## CoNiSi2 (space group No. 123), (110) facet, 7.8 Å thick film
DFT (PBE) results
density of states within about 0.2 eV of the Fermi level: 0.587 states/eV per atom

## In4TeSeS2 (space group P3m1)
HSE06 hybrid DFT results
calculated band gap: 0.66 eV